(OH + H)/Si(100)-(2×1) with one pair on every dimer and all pairs oriented alike along the row, band of the bend of SiH bonded to three Si (4 modes per cell) at the reacting site before the step O-H* + MoO2Cl2 → O-MoO2Cl* + HCl, 1.2 nm² surface cell / rev-vdW-DF2 (remark: not checked against measurements) / infrared intensity (per cell, field normal to the surface) 0.6 km/mol
hydroxylated bixbyite Y2O3(111), with 3.1 bridging OH per nm², band of the bend of OH bonded to three Y (the higher in wavenumber of 2 such; 2 modes per cell) at the reacting site before the step O-H* + MoO2Cl2 → O-MoO2Cl* + HCl, 1.9 nm² cell / PBEsol (remark: not checked against measurements; rough, from few k-points) / infrared intensity (per cell, summed over both in-plane directions) 190 km/mol
α-cristobalite SiO2(101) with 4.9 single silanols per nm², band of the Si-O stretch of OH bonded to Si (mixed with the bend of OH bonded to Si; motion of the slab's own bonds; the lower in wavenumber of 2 such; 2 modes per cell) at the reacting site after the step O-H* + MoOCl4 → O-MoOCl3* + HCl, 1.6 nm² cell / PBEsol (remark: not checked against measurements; the product may have lower forms; less sure, as it couples to atoms that were held) / infrared intensity (per cell, field normal to the surface) 58 km/mol
clean alpha-Al2O3 (0001), band of the antisymmetric Si-C stretch of CH3 bonded to Si (mixed with the rock of CH3 bonded to Si; the lower in wavenumber of 2 such; one mode per cell) at the reacting site after the step SiMe2(NMe2)2 → SiMe2(NMe2)* + NMe2*, 1.4 nm² surface cell / r²SCAN+rVV10 (remark: not checked against measurements; other bonds also changed, which the equation doesn't show; the product may have lower forms) / infrared intensity (per cell, field normal to the surface) 1.0 km/mol
aminated monoclinic-phase HfO2(001) surface with 3.8 nm⁻² bridging NH2 plus 3.8 nm⁻² bridging OH, band of the rock of NH2 bonded to two Hf (one mode per cell) at the reacting site after the step N-H* + MoO2Cl2 → N-MoO2Cl* + HCl, 1.1 nm² surface cell / r²SCAN+rVV10 (remark: not checked against measurements; the product may have lower forms) / infrared intensity (per cell, field normal to the surface) 3.0 km/mol
β-Si3N4(0001) with 6.0 NH2 and 6.0 NH per nm², band of the antisymmetric N-H stretch of weakly hydrogen-bonded NH2 bonded to Si (3 modes per cell) at the reacting site before the step N-H* + Mo(NtBu)2(NMe2)2 → N-Mo(NtBu)2(NMe2)* + HNMe2, 1.5 nm² cell / PBEsol (remark: not checked against measurements) / infrared intensity (per cell, field normal to the surface) 23 km/mol
pristine Co(0001) slab, band of the S-C stretch of CH2 bonded to C and S (one mode per cell) at the reacting site after the step EtSH → SEt* + H* (EtSH dissociates at a bond to H), 0.8 nm² surface cell / r²SCAN+rVV10 (remark: not checked against measurements; the product may have lower forms) / infrared intensity (per cell, field normal to the surface) 0.2 km/mol
Ir(111), with a quarter layer of O in fcc hollows (2×2), band of the rock of CH2 bonded to two C (mixed with the rock of CH3 bonded to C; the lower in wavenumber of 2 such; one mode per cell) at the reacting site after the step Ru(EtCp)2 → C14H17Ru* + H* (Ru(EtCp)2 dissociates at a C-H bond of an ethyl's CH3), 1.0 nm² cell / PBEsol (remark: not checked against measurements; the product may have lower forms) / infrared intensity (per cell, field normal to the surface) 0.2 km/mol
half a monolayer of O in threefold-hollow sites on Mo(110), 2×1, band of the symmetric N-C stretch of CH3 bonded to N (one mode per cell) at the reacting site after the step SiMe3(NMe2) → SiMe3* + NMe2*, 1.1 nm² surface cell / PBEsol (remark: not checked against measurements; the product may have lower forms) / infrared intensity (per cell, field normal to the surface) 8.6 km/mol
pristine Rh(111) slab, band of the up-and-down vibration of H bonded to three Rh (4 modes per cell) at the reacting site after the step SiH3* → SiH2* + H* (earlier: SiH4 dissociates at its bond to H), 1.0 nm² surface cell / r²SCAN+rVV10 (remark: not checked against measurements; two H had left the Si atom beforehand, which the equation doesn't show; the product may have lower forms) / infrared intensity (per cell, field normal to the surface) 0.7 km/mol
bare AlN(10-10), band of the antisymmetric Al-N stretch of N bonded to three Al and Si (mixed with the skeletal bend at Al bonded to four N; the higher in wavenumber of 2 such; 2 modes per cell) at the reacting site after the step SiMe3(NMe2) → SiMe3* + NMe2*, 0.9 nm² cell / rev-vdW-DF2 (remark: not checked against measurements; the product may have lower forms) / infrared intensity (per cell, field normal to the surface) 0.1 km/mol
H–Ge(100)(2×1) with one Ge–H bond per dimer atom, band of the rock of CH3 bonded to N (mixed with the antisymmetric N-C stretch of CH3 bonded to N; the 3rd highest in wavenumber of 3 such; one mode per cell) at the reacting site after the step Ge-H* + SiMe3(NMe2) → Ge-NMe2* + SiHMe3, 1.3 nm² surface cell / r²SCAN+rVV10 (remark: not checked against measurements; the product may have lower forms) / infrared intensity (per cell, field normal to the surface) 0.6 km/mol
pristine Ru(0001) slab, band of the scissor of CH2 bonded to O and Ru (one mode per cell) at the reacting site after the step OMe* → H2C=O* + H* (earlier: OMe is adsorbed alone), 1.0 nm² surface cell / PBEsol (remark: not checked against measurements; the product may have lower forms) / infrared intensity (per cell, field normal to the surface) 2.3 km/mol
bare β-Ga2O3(010), band of the antisymmetric deformation of CH3 bonded to N (4 modes per cell) at the reacting site after the step SiMe3(NMe2) → SiMe3* + NMe2*, 1.4 nm² cell / PBEsol (remark: not checked against measurements; the product may have lower forms; rough, from few k-points) / infrared intensity (per cell, summed over both in-plane directions) 50 km/mol
amorphous InGaZnO4 with a surface OH density of 6.9 nm⁻², band of the bend of OH bonded to Ga (the lower in wavenumber of 2 such; one mode per cell) at the reacting site before the step O-H* + HfCl4 → O-HfCl3* + HCl, 1.2 nm² surface cell / r²SCAN+rVV10 (remark: not checked against measurements; one small patch, and a learned potential made the glass) / infrared intensity (per cell, field normal to the surface) 25 km/mol